- amorphous InGaZnO4, O atom (bonded to 4 In; 2.79 Å from the defect) at interstitial H (charge -1; as H on metal; nearest metals Zn at 1.8 Å, In at 1.8 Å, In at 2.6 Å, In at 3.2 Å and Ga at 3.3 Å): r2SCAN meta-GGA (remark: such values missed their lab check; a learned potential made the glass; usually not the lowest form at this charge; includes a lasting rearrangement of the glass) electric quadrupole coupling constant C_Q of the O-17 nucleus 3.02 MHz, ηQ 0.50